First-principles data

## perovskite SrTiO3 with 1 Y for Ti and 1 F for O in 8 formula units, lowest arrangement found, stress-free, space group P1, pseudocubic axes a ≤ b ≤ c
LDA results
remark: not checked against measurements; omits the quantum motion that keeps real SrTiO3 non-polar; includes local shifts around the defects
mean polar displacement Δ_Ti along a: 0.063 angstrom
site-averaged Ti polar displacement δb: 0.078 angstrom
mean polar displacement Δ_Ti along c: 0.076 angstrom

## C2H2 adsorbed on the Co/Si-terminated CoSi(100) surface
rev-vdW-DF2 results
remark: this method missed its lab check
surface binding energy of the adsorbate, Eb (negative if bound): -2.07 eV
E_form using CH4 gas and H2 gas as references: 2.44 eV

## monoclinic gallium oxide, complex of carbon substituting for oxygen and an oxygen vacancy, charge 0, on the Ga site with 4 O at 1.84 to 1.87 Å, the O site with 3 Ga at 1.84 to 1.94 Å and the O site with 4 Ga at 1.87 to 2.07 Å, atom: C with 4 Ga at 1.92 to 1.96 Å, part of the defect
r²SCAN ΔSCF results
remark: such values missed their lab check; less sure, as charge may have moved towards the hole
C 1s XPS chemical shift vs. interstitial C (q = +4): -10.56 eV
final-state relaxation contribution to the C 1s BE shift (reference: C interstitial at charge +4): -1.28 eV

## a 6-atom Co cluster on monolayer 1T-HfS2, lowest form found, unreacted with the surface
HSE06+D3(BJ)//r²SCAN+rVV10 results
remark: the same calculation in r2SCAN+rVV10 missed its lab check; a larger cell may hold a lower, longer shape; rests on an intact structure that is metastable against reacting with the surface
energy gain per atom on clustering of isolated adatoms (positive if clustering is favourable): -0.15 eV
E_bind per atom, free-atom reference (positive = stable): 2.44 eV
energy to split into supported clusters of 4 and 2 atoms: 0.19 eV

## oxygen vacancy in amorphous In–Ga–Zn–O (In:Ga:Zn = 5:1:3), sample mean
HISS + transition-state theory with r²SCAN prefactors results
remark: a learned potential made the glass; not checked against measurements
activation energy of diffusion for the defect in the +2 charge state, 100–400 °C: 1.50 eV

## the reaction Al(C2H5)(EtCp)* → Al(C2H5)* + (EtCp)* on Al/Co-terminated CoAl(110)
optB88-vdW//rev-vdW-DF2 results
remark: this method puts whole depositions too far uphill; the program warned about an electronic state
surface reaction energy ΔE, each adsorbate in its own cell: 0.02 eV

## the reaction SiH3F* → SiH2F* + H* on Si-terminated IrSi(011) (axes b < a < c)
harmonic transition-state theory on RPBE//rev-vdW-DF2 results
remark: it probably has a faster way to split; DFT didn't follow the whole path; the saddle is mainly another motion than the bond's breaking
log10(k_rev/s⁻¹) at 300 °C, per site at unit coverages: 0.9
log10 of the reactive sticking coefficient at 300 °C: -4.6

## bare W(110) surface, reaction C6H13S* → C6H12 + SH* at a full inhibitor layer of hexanethiol (bound by HexSH → C6H13S* + ½ H2; 6.1 per nm²), cell footprint 1.48 nm²
rev-vdW-DF2//r²SCAN+rVV10 results
remark: r2SCAN+rVV10 missed its lab check on layers' densities and losses; the product isn't quite the equation's; the reference surface relaxed to a lower form
reaction energy excluding product desorption: 1.51 eV

## amorphous In-Ga-Zn oxide (In:Ga:Zn = 1:1:2), O atom (bonded to 1 In, 1 Ga and 2 Zn at 1.88 to 2.33 Å), defect-free, quenched sample 4
r2SCAN results
remark: such values missed their lab check; a learned potential made the glass
¹⁷O QCC (C_Q): -2.92 MHz
EFG asymmetry parameter η: 0.23

## fluorinated α-Al2O3(0001), with 15.3 bridging F per nm², surface F atom (bonded to N of the adsorbate; 1.5 Å above the adsorbate-free surface's top heavy atom) beside reacted NH (turned into FHN (with F from the slab, on Al)), coverage 0.73 per nm²
r²SCAN on r²SCAN+rVV10 geometries results
remark: other products may be lower
F Bader charge (ground state): -0.34 e
Bader charge on core-ionised F, counting the hole's positive charge: 0.19 e

## anatase TiO2:Al (2 Al replacing Ti, 1 O vacancy, 12-formula-unit cell), space group C2/m, lowest-energy configuration sampled, fully relaxed at zero pressure
PBEsol results
remark: not checked against measurements
lowest zone-centre optical mode frequency (35-atom cell, LO–TO splitting neglected): 85 1/cm
highest Γ-point optical phonon frequency (35-atom cell, without LO-TO splitting): 923 1/cm

## gaseous Nb(O)H2⁻, triplet, anion of: dihydridooxoniobium
r²SCAN-D4//ωB97X-D3(BJ) results
remark: the singlet is spin-contaminated, so the true gap is probably about twice this
singlet energy relative to the triplet (without ZPE): 0.10 eV

## the gas-phase reaction TiCl3(OSiH3) → TiCl2(OSiH3) + Cl
r²SCAN-D4//PBE0-D3(BJ) results
bond dissociation enthalpy, ΔH_298: 415.4 kJ/mol

## monoclinic IGZO (InGaZnO4) [P2/m, #10], osmium substituting for gallium, Ga and Zn ordered in rows, charge +2, spin 1/2, about Cs symmetry, nucleus: Os with 5 O at 1.82 to 2.06 Å, part of the defect and with the most spin
DD-PBE0 on HSE06 geometries results
remark: transition-metal guests' couplings missed their lab check; much of the isotropic part may be the PAW potential's error; the PAW potential made test molecules' isotropic parts too large; the orbital term is left out, and may be large; the isotropic part lacks core polarization
¹⁸⁹Os isotropic hyperfine coupling constant: -361 MHz

## polar orthorhombic ZrO2 (space group 29) with cation-site In at 12.5% and compensating O vacancies on 3.12% of the O sublattice, at zero stress, one Zr28In4O62 SQS realization, spatially uniform switching, roles of polar and spacer layers exchanged
r²SCAN+rVV10 results
transition-state volume per cation: 34.20 Å³
calculated VBM–CBM gap (at the transition state): 4.09 eV

## the reaction AlH(CH3)Cl* → Al(CH3)Cl* + H* on Al/Ni-terminated NiAl(110)
harmonic transition-state theory on RPBE//rev-vdW-DF2 results
base-10 logarithm of the forward reaction rate constant in s⁻¹ at 200 °C: 12.7
base-10 logarithm of the forward reaction rate constant in s⁻¹ at 300 °C: 12.8
base-10 logarithm of the forward reaction rate constant in s⁻¹ at 400 °C: 12.9
log10(k_rev/s⁻¹) at 300 °C, per site at unit coverages: 11.5
log10 of the reactive sticking coefficient at 300 °C: 0.0